Q: What does HSE06 on r²SCAN geometries give for an O atom (bonded to 1 Ga and 3 Zn; to 1 Ga and 2 Zn without the defect; 3.55 Å from the defect) at an O vacancy holding one H (charge +1; as H on metal; the missing O was bonded to 1 Ga and 2 Zn; nearest metals Ga at 1.7 Å, Zn at 1.8 Å, Zn at 2.4 Å, Zn at 3.3 Å and Zn at 3.4 Å) in amorphous InGaZnO₄ with a low mass density of 5.53 g cm⁻³ (remark: such values missed their lab check; a learned potential made the glass)?
A: The ¹⁷O NMR quadrupolar coupling parameter C_Q is 4.40 MHz.